DFT results

At the r²SCAN+rVV10 level, MgHgZn2Te4 in No. 82 shows a formation energy of -0.6 eV per atom.